{"formula": "AuAgZn2", "sg": "Fm-3m", "case": "+2.4% biaxial strain in the (001) plane", "xc": "SevenNet-l3i5 (machine-learned potential)", "frequency of the lowest Γ-point optical mode (negative values denote imaginary frequencies) [cm⁻¹]": 76.56}
{"formula": "monoclinic Al8CoCu3", "sg": "C2", "xc": "MACE-MPA-0 (machine-learned potential)", "frequency of the lowest Γ-point optical mode (negative values denote imaginary frequencies) [cm⁻¹]": 96.04}
{"formula": "AsClTa", "case": "freestanding sheet, +3.2% uniaxial strain along a shortest lattice vector", "xc": "PBEsol", "remark": "doubtful: the cells may differ in a second way, such as a distortion that only some of them made, so their differences needn't come from the stated change", "frequency of the lowest Γ-point optical mode (negative values denote imaginary frequencies) [cm⁻¹]": 87.12}
{"formula": "ScBi2TiO6", "sg": "R3", "xc": "SevenNet-l3i5 (machine-learned potential)", "frequency of the lowest Γ-point optical mode (negative values denote imaginary frequencies) [cm⁻¹]": 56.77}
{"formula": "trigonal Pb2SSe", "sg": "P3m1", "xc": "SevenNet-0 (machine-learned potential)", "frequency of the lowest Γ-point optical mode (negative values denote imaginary frequencies) [cm⁻¹]": -32.13}
{"formula": "orthorhombic AlAsBiGa", "sg": "Pmm2", "xc": "PET-OMAD-S (machine-learned potential)", "frequency of the lowest Γ-point optical mode (negative values denote imaginary frequencies) [cm⁻¹]": 53.29}
{"formula": "zinc-blende AlN", "case": "-2% biaxial strain in the (111) plane", "xc": "MACE-MPA-0+D3(BJ) (machine-learned potential)", "frequency of the lowest Γ-point optical mode (negative values denote imaginary frequencies) [cm⁻¹]": 659.1}
{"formula": "ZrPtGe2", "sg": "Pmc21", "xc": "PET-OMat-S (machine-learned potential)", "frequency of the lowest Γ-point optical mode (negative values denote imaginary frequencies) [cm⁻¹]": 64.10}
{"formula": "orthorhombic GaLuO3", "sg": "Imm2", "xc": "MACE-MPA-0 (machine-learned potential)", "frequency of the lowest Γ-point optical mode (negative values denote imaginary frequencies) [cm⁻¹]": -111.1}
{"formula": "orthorhombic BiClFe", "sg": "Pmn21", "xc": "SevenNet-l3i5 (machine-learned potential)", "frequency of the lowest Γ-point optical mode (negative values denote imaginary frequencies) [cm⁻¹]": 41.35}
{"formula": "chalcopyrite CuGaSe2", "sg": "I-42d", "case": "+1% uniaxial strain along [001], other dimensions held", "xc": "PBEsol+D3(BJ)", "frequency of the lowest Γ-point optical mode (negative values denote imaginary frequencies) [cm⁻¹]": 58.03}
{"formula": "trigonal HgSeTe2Zn2", "sg": "P3m1", "xc": "Stillinger-Weber (force field)", "frequency of the lowest Γ-point optical mode (negative values denote imaginary frequencies) [cm⁻¹]": 44.89}
{"formula": "trigonal GeSi2", "sg": "P3m1", "case": "-3% uniaxial strain along [0001]", "xc": "PBEsol", "frequency of the lowest Γ-point optical mode (negative values denote imaginary frequencies) [cm⁻¹]": 65.93}
{"formula": "orthorhombic ORbTeY", "sg": "Pmm2", "xc": "PBEsol", "frequency of the lowest Γ-point optical mode (negative values denote imaginary frequencies) [cm⁻¹]": 49.59}
{"formula": "hexagonal diamond Si", "case": "+0.5% biaxial strain in the (10-10) plane", "xc": "spline MEAM (force field)", "frequency of the lowest Γ-point optical mode (negative values denote imaginary frequencies) [cm⁻¹]": 161.8}
{"formula": "zinc-blende AsGa", "sg": "F-43m", "case": "+1.5% biaxial strain in the (001) plane", "xc": "bond-order (force field)", "frequency of the lowest Γ-point optical mode (negative values denote imaginary frequencies) [cm⁻¹]": 299.0}